DFT-PBEsol predicts that Zr₂Hf₃N₄ (space group C2/m) has an E_f of -1.7 eV per atom.
DFT-r2SCAN predicts that BiSrLi (space group Pnma) has an E_f of -1.0 eV per atom.
DFT-r2SCAN predicts that Zr2AuZn (space group Pmmn) has an E_f of -0.4 eV per atom.
DFT-r2SCAN gives Hf₅NaN₆ (space group C2/m) an E_f of -1.8 eV per atom.
Experiment gives PbSe (Fm-3m) a formation enthalpy of -102.9 kJ/mol (298 K). DFT-HSE06 gives rock-salt PbSe (space group Fm-3m) an E_f of -0.6 eV per atom.
DFT-r2SCAN predicts that LaIr2 (space group Fd-3m) has an E_f of -0.8 eV per atom.
DFT-r2SCAN predicts that Zn₂CdMgTe₄ (space group I-42m) has an E_f of -0.7 eV per atom.
Experimentally, CsF (Fm-3m) has a formation enthalpy of -530.8 kJ/mol (B1, 298 K). DFT-r2SCAN gives rock-salt CsF (space group Fm-3m) an E_f of -2.9 eV per atom.
r²SCAN+rVV10 predicts that Bi₁₆Al₃₁TiSb₁₆ (space group C2) has an E_f of -0.1 eV per atom.
rev-vdW-DF2 gives Lu2Se2S (space group Immm) an E_f of -1.9 eV per atom.
DFT-r2SCAN gives Gd₂CF₂ (space group P-3m1) an E_f of -2.6 eV per atom.
DFT-r2SCAN predicts that YCa₂SbO₆ (space group R-3) has an E_f of -2.9 eV per atom.
As measured, TiBaO3 (P4mm) has a formation enthalpy of -1659.8 kJ/mol, or -3.4405 eV/atom (298 K). r²SCAN+rVV10 gives rhombohedral TiBaO₃ (space group R3m) an E_f of -3.5 eV per atom.
DFT-r2SCAN gives feldspar-type Ga₂SrSi₂O₈ an E_f of -2.8 eV per atom.
DFT-r2SCAN gives Zr₆O₁₁ (space group Pmm2) an E_f of -3.6 eV per atom.
HSE06+D3 predicts that BiBaS₂F (space group P4/nmm) has an E_f of -1.9 eV per atom.
DFT-r2SCAN predicts that CuNaTe (space group P6₃/mmc) has an E_f of -0.6 eV per atom.
DFT-r2SCAN gives MoCu₂O₄ (space group P-1) (treated as non-magnetic) an E_f of -1.4 eV per atom.
r²SCAN+U+rVV10 gives CoAs₂O₆ (space group P-31m) an E_f of -1.4 eV per atom.
DFT-r2SCAN gives Ti₃GeO₇ (space group P2₁/m) an E_f of -2.9 eV per atom.
Experimentally, Mo3Sm2O12 (orthorhombic, Pba2) has a formation enthalpy of -4276 kJ/mol. DFT-r2SCAN predicts that alpha-Mo₃Sm₂O₁₂ has an E_f of -2.7 eV per atom.
DFT-HSE06 predicts that Ta₂BaO₆ (space group Pmc2₁) has an E_f of -3.1 eV per atom.
DFT-r2SCAN predicts that In₂Ni₉Tb (space group P4/mbm) has an E_f of -0.2 eV per atom.
DFT-PBEsol gives Al₁₆Pd₇Zr₆ (space group Fm-3m) an E_f of -0.8 eV per atom.